Computed values

formula	symmetry	method	lowest optical-branch frequency at the BZ center (negative for an imaginary mode) [cm-1]
LaLiO₂	R-3m	optPBE-vdW	162.5